Relaxed structures from a DFT study of Fe on Ga's site in InGaAs2 (P-4m2)

They can include metastable forms and reference structures, such as a clean host or a free molecule. Learned potentials proposed many of the starting structures, and made any amorphous part.

A periodic cell (As108FeGa53In54, net moment 5 μB), relaxed in HSE06:
216
Lattice="12.459 -12.459 0 12.459 12.459 0 0 0 17.7673" pbc="T T T"
In 12.456 -12.448 0.01
In 8.305 -8.303 0
In 12.458 -8.312 0.01
In 8.306 -4.151 0
In 12.458 -4.152 0
In 16.613 -4.152 0
In 4.154 -4.15 0
In 4.156 0.011 0.009
In 8.306 0.001 0
In 12.459 0.001 -0.001
In 16.612 0.001 -0.001
In 20.765 0.002 0
In 4.154 4.147 0.01
In 8.307 4.156 0
In 12.459 4.155 -0.001
In 16.612 4.155 -0.001
In 8.306 8.308 0
In 12.458 8.309 0
As 12.462 -10.381 1.624
As 8.306 -6.227 1.595
As 12.459 -6.227 1.596
As 16.612 -6.227 1.596
As 4.153 -2.075 1.595
As 8.306 -2.075 1.595
As 12.459 -2.075 1.594
As 16.612 -2.075 1.594
As 20.765 -2.075 1.594
As 4.15 2.078 1.624
As 8.315 2.079 1.593
As 12.461 2.078 1.593
As 16.61 2.078 1.593
As 20.756 2.079 1.593
As 8.307 6.232 1.595
As 12.459 6.231 1.594
As 16.612 6.231 1.594
As 12.459 10.384 1.595
Ga 10.382 -6.232 2.961
Ga 14.536 -6.219 2.966
Ga 6.229 -2.08 2.961
Ga 10.383 -2.079 2.961
Ga 14.536 -2.074 2.96
Ga 18.688 -2.079 2.961
Fe 2.076 2.072 2.961
Ga 6.242 2.074 2.96
Ga 10.387 2.074 2.964
Ga 14.535 2.074 2.962
Ga 18.683 2.074 2.964
Ga 22.829 2.074 2.96
Ga 6.23 6.227 2.961
Ga 10.383 6.227 2.961
Ga 14.536 6.221 2.959
Ga 18.688 6.226 2.961
Ga 10.383 10.379 2.961
Ga 14.536 10.365 2.965
As 10.383 -8.307 4.329
As 14.536 -8.316 4.294
As 6.23 -4.155 4.329
As 10.382 -4.154 4.329
As 18.689 -4.154 4.329
As 14.536 -4.145 4.33
As 2.076 -0.001 4.299
As 6.23 -0.003 4.328
As 10.382 -0.002 4.33
As 14.535 0 4.329
As 18.688 -0.002 4.33
As 22.841 -0.002 4.328
As 14.536 4.149 4.329
As 6.229 4.152 4.329
As 10.382 4.151 4.33
As 18.689 4.151 4.33
As 10.382 8.304 4.329
As 14.536 8.293 4.33
In 8.308 -8.303 5.923
In 12.47 -8.301 5.913
In 16.601 -8.301 5.913
In 4.154 -4.152 5.922
In 8.306 -4.151 5.923
In 12.459 -4.15 5.923
In 16.612 -4.15 5.923
In 0.008 0.001 5.913
In 4.145 0.001 5.913
In 8.305 0.001 5.924
In 12.459 0.002 5.924
In 16.612 0.002 5.924
In 20.766 0.001 5.923
In 8.305 4.156 5.923
In 12.459 4.155 5.924
In 16.612 4.155 5.924
In 8.306 8.308 5.923
In 12.458 8.307 5.922
As 12.463 -10.38 7.507
As 8.306 -6.227 7.518
As 12.46 -6.228 7.515
As 16.611 -6.228 7.515
As 4.152 -2.074 7.514
As 8.306 -2.075 7.518
As 12.459 -2.074 7.518
As 16.612 -2.074 7.518
As 20.765 -2.075 7.518
As 4.149 2.079 7.507
As 8.305 2.079 7.516
As 12.459 2.079 7.518
As 16.612 2.079 7.518
As 20.766 2.079 7.517
As 8.306 6.232 7.518
As 12.459 6.232 7.518
As 16.612 6.232 7.518
As 12.46 10.385 7.514
Ga 10.386 -10.385 8.878
Ga 6.23 -6.231 8.885
Ga 10.384 -6.233 8.883
Ga 14.536 -6.233 8.882
Ga 2.077 -2.078 8.883
Ga 6.229 -2.077 8.882
Ga 10.383 -2.079 8.885
Ga 14.535 -2.08 8.885
Ga 18.688 -2.079 8.885
Ga 2.077 2.074 8.879
Ga 6.226 2.074 8.878
Ga 10.382 2.074 8.884
Ga 14.535 2.074 8.884
Ga 18.689 2.074 8.884
Ga 6.228 6.226 8.883
Ga 10.382 6.227 8.885
Ga 14.535 6.228 8.885
Ga 10.383 10.382 8.883
As 10.385 -8.309 10.249
As 14.536 -8.309 10.249
As 2.077 -0.001 10.25
As 6.227 0 10.25
As 22.844 0 10.25
As 6.227 4.15 10.249
As 6.228 -4.153 10.252
As 10.383 -4.156 10.252
As 14.535 -4.156 10.252
As 18.688 -4.156 10.252
As 10.382 -0.002 10.252
As 14.535 -0.002 10.252
As 18.689 -0.002 10.252
As 10.382 4.151 10.252
As 14.535 4.151 10.252
As 18.689 4.151 10.252
As 10.384 8.306 10.252
As 14.536 8.306 10.252
In 8.308 -8.305 11.844
In 12.46 -8.305 11.845
In 8.306 -4.151 11.845
In 12.46 -4.153 11.846
In 16.611 -4.153 11.846
In 4.152 -4.149 11.847
In 0.001 0.003 11.845
In 4.152 0.003 11.845
In 8.304 0.003 11.844
In 12.459 0.002 11.845
In 16.612 0.002 11.845
In 20.767 0.003 11.844
In 4.152 4.154 11.845
In 8.304 4.154 11.844
In 12.459 4.155 11.845
In 16.612 4.155 11.845
In 8.306 8.308 11.845
In 12.46 8.31 11.847
As 12.46 -10.38 13.441
As 8.308 -6.229 13.439
As 12.461 -6.23 13.441
As 16.61 -6.23 13.441
As 4.151 -2.072 13.441
As 8.305 -2.074 13.439
As 12.459 -2.075 13.439
As 16.612 -2.075 13.439
As 20.766 -2.074 13.439
As 4.152 2.079 13.441
As 8.304 2.079 13.44
As 12.459 2.078 13.439
As 16.612 2.079 13.439
As 20.767 2.079 13.44
As 8.304 6.23 13.439
As 12.459 6.232 13.439
As 16.612 6.232 13.439
As 12.461 10.387 13.441
Ga 10.384 -10.385 14.808
Ga 6.23 -6.232 14.805
Ga 10.385 -6.232 14.807
Ga 14.535 -6.236 14.811
Ga 2.076 -2.075 14.812
Ga 6.229 -2.078 14.807
Ga 10.382 -2.079 14.805
Ga 14.535 -2.08 14.806
Ga 18.689 -2.079 14.805
Ga 2.077 2.073 14.811
Ga 6.228 2.074 14.808
Ga 10.382 2.074 14.805
Ga 14.536 2.074 14.806
Ga 18.689 2.074 14.805
Ga 6.227 6.227 14.807
Ga 10.382 6.227 14.805
Ga 14.535 6.228 14.806
Ga 10.383 10.381 14.807
As 10.383 -8.309 16.177
As 14.536 -8.312 16.183
As 6.23 -4.155 16.173
As 10.382 -4.155 16.173
As 14.536 -4.156 16.175
As 18.689 -4.154 16.173
As 2.077 0.002 16.183
As 6.229 -0.001 16.176
As 10.382 -0.002 16.173
As 14.536 -0.002 16.173
As 18.689 -0.002 16.173
As 22.842 -0.001 16.176
As 6.229 4.15 16.177
As 10.382 4.151 16.173
As 14.536 4.151 16.173
As 18.689 4.151 16.173
As 10.382 8.304 16.173
As 14.536 8.305 16.174

A periodic cell (As108FeGa53In54, charge -1, net moment 4 μB), relaxed in HSE06:
216
Lattice="12.459 -12.459 0 12.459 12.459 0 0 0 17.7673" pbc="T T T"
In 12.445 -12.426 0.025
In 8.305 -8.304 -0.002
In 12.441 -8.33 0.021
In 8.306 -4.151 0
In 12.457 -4.16 0.005
In 16.613 -4.161 0.005
In 4.154 -4.141 0.006
In 4.17 0.03 0.023
In 8.306 0.002 -0.002
In 12.458 0 -0.001
In 16.613 -0.001 -0.001
In 20.766 0.003 -0.001
In 4.167 4.126 0.023
In 8.306 4.154 -0.001
In 12.458 4.157 -0.001
In 16.613 4.157 -0.001
In 8.306 8.308 0.001
In 12.458 8.319 0.006
As 12.431 -10.375 1.619
As 8.306 -6.227 1.595
As 12.464 -6.229 1.597
As 16.606 -6.23 1.598
As 4.147 -2.072 1.599
As 8.306 -2.074 1.595
As 12.459 -2.074 1.592
As 16.612 -2.075 1.593
As 20.766 -2.074 1.595
As 4.18 2.078 1.619
As 8.338 2.078 1.592
As 12.467 2.079 1.591
As 16.603 2.078 1.591
As 20.733 2.079 1.592
As 8.305 6.231 1.595
As 12.459 6.232 1.593
As 16.612 6.231 1.593
As 12.466 10.388 1.599
Ga 6.247 2.073 2.927
Ga 22.824 2.074 2.927
Ga 10.388 -6.239 2.961
Ga 14.535 -6.218 2.995
Ga 6.223 -2.073 2.961
Ga 10.383 -2.079 2.961
Ga 14.535 -2.065 2.962
Ga 18.688 -2.08 2.961
Fe 2.076 2.069 2.958
Ga 10.398 2.073 2.961
Ga 14.535 2.073 2.962
Ga 18.673 2.073 2.961
Ga 6.223 6.22 2.961
Ga 10.383 6.227 2.961
Ga 14.535 6.211 2.962
Ga 18.688 6.227 2.961
Ga 10.389 10.386 2.961
Ga 14.536 10.363 2.996
As 10.383 -8.314 4.326
As 14.532 -8.286 4.302
As 6.229 -4.154 4.329
As 10.383 -4.156 4.328
As 18.688 -4.156 4.328
As 14.535 -4.126 4.33
As 2.079 -0.029 4.305
As 6.229 0.004 4.326
As 10.383 -0.002 4.331
As 14.536 0.005 4.332
As 18.688 -0.002 4.331
As 22.844 0.005 4.325
As 6.227 4.144 4.325
As 14.535 4.142 4.332
As 10.383 4.151 4.331
As 18.687 4.151 4.331
As 10.383 8.305 4.329
As 14.536 8.272 4.331
In 8.314 -8.303 5.918
In 12.487 -8.288 5.899
In 16.582 -8.292 5.897
In 4.152 -4.152 5.924
In 8.306 -4.152 5.922
In 12.46 -4.152 5.923
In 16.611 -4.153 5.923
In 0.029 -0.012 5.899
In 4.126 -0.016 5.901
In 8.298 0 5.918
In 12.458 0 5.924
In 16.614 0 5.924
In 20.774 0 5.917
In 8.296 4.156 5.917
In 12.457 4.156 5.924
In 16.613 4.155 5.924
In 8.306 8.307 5.922
In 12.46 8.308 5.924
As 12.464 -10.38 7.491
As 8.305 -6.228 7.519
As 12.453 -6.227 7.52
As 16.616 -6.229 7.518
As 4.159 -2.077 7.521
As 8.306 -2.075 7.519
As 12.458 -2.075 7.52
As 16.613 -2.076 7.519
As 20.765 -2.075 7.518
As 4.148 2.077 7.491
As 8.303 2.078 7.514
As 12.458 2.078 7.518
As 16.613 2.078 7.518
As 20.767 2.078 7.514
As 8.306 6.231 7.518
As 12.458 6.231 7.52
As 16.612 6.23 7.521
As 12.454 10.384 7.519
Ga 10.396 -10.386 8.868
Ga 6.23 -6.233 8.885
Ga 10.384 -6.23 8.885
Ga 14.535 -6.233 8.878
Ga 6.229 -2.082 8.886
Ga 10.382 -2.08 8.885
Ga 14.536 -2.081 8.885
Ga 18.689 -2.08 8.885
Ga 2.076 2.073 8.864
Ga 6.215 2.074 8.868
Ga 10.378 2.074 8.882
Ga 14.535 2.073 8.884
Ga 18.693 2.073 8.882
Ga 6.227 6.228 8.884
Ga 10.381 6.227 8.885
Ga 14.535 6.228 8.886
Ga 10.384 10.378 8.885
Ga 14.535 10.379 8.88
As 10.386 -8.311 10.248
As 14.535 -8.312 10.245
As 2.076 0.001 10.246
As 6.225 0.001 10.248
As 22.845 0.001 10.248
As 6.225 4.148 10.247
As 6.229 -4.156 10.255
As 10.383 -4.154 10.255
As 14.536 -4.157 10.252
As 18.688 -4.155 10.254
As 10.381 -0.001 10.252
As 14.535 -0.002 10.252
As 18.69 -0.002 10.252
As 10.381 4.15 10.252
As 18.69 4.149 10.252
As 14.535 4.15 10.252
As 10.383 8.303 10.255
As 14.535 8.305 10.253
In 8.311 -8.306 11.842
In 12.462 -8.308 11.845
In 8.306 -4.151 11.845
In 12.461 -4.156 11.847
In 16.61 -4.156 11.847
In 4.151 -4.146 11.848
In 0.003 0.005 11.845
In 4.15 0.005 11.845
In 8.301 0.004 11.842
In 12.458 0.001 11.845
In 16.613 0 11.845
In 20.77 0.003 11.842
In 4.15 4.151 11.845
In 8.301 4.153 11.842
In 12.458 4.156 11.845
In 16.613 4.156 11.845
In 8.306 8.308 11.845
In 12.46 8.313 11.848
As 12.462 -10.38 13.445
As 8.304 -6.228 13.435
As 12.462 -6.232 13.443
As 16.609 -6.232 13.443
As 4.15 -2.07 13.444
As 8.307 -2.075 13.435
As 12.46 -2.076 13.438
As 16.611 -2.077 13.438
As 20.764 -2.074 13.436
As 4.15 2.079 13.445
As 8.305 2.078 13.438
As 12.459 2.078 13.438
As 16.611 2.078 13.438
As 20.766 2.078 13.438
As 8.307 6.231 13.436
As 12.46 6.233 13.439
As 16.61 6.233 13.439
As 12.462 10.389 13.444
Ga 6.229 -6.231 14.805
Ga 10.38 -6.233 14.803
Ga 14.535 -6.246 14.821
Ga 2.076 -2.064 14.822
Ga 6.233 -2.078 14.804
Ga 10.383 -2.08 14.804
Ga 14.536 -2.084 14.808
Ga 18.688 -2.08 14.805
Ga 2.076 2.074 14.826
Ga 6.23 2.074 14.81
Ga 10.382 2.074 14.804
Ga 14.535 2.074 14.806
Ga 18.689 2.074 14.804
Ga 22.841 2.074 14.81
Ga 6.231 6.225 14.804
Ga 10.383 6.228 14.805
Ga 14.535 6.232 14.809
Ga 10.38 10.382 14.805
As 10.38 -8.302 16.169
As 14.535 -8.313 16.199
As 6.229 -4.155 16.172
As 10.383 -4.154 16.172
As 14.535 -4.158 16.176
As 18.688 -4.155 16.172
As 2.077 0.004 16.2
As 6.231 -0.008 16.17
As 10.383 -0.002 16.17
As 14.536 -0.003 16.172
As 18.688 -0.003 16.17
As 22.842 -0.006 16.172
As 6.23 4.156 16.171
As 10.383 4.152 16.17
As 14.535 4.152 16.172
As 18.687 4.152 16.17
As 10.383 8.305 16.173
As 14.535 8.308 16.177
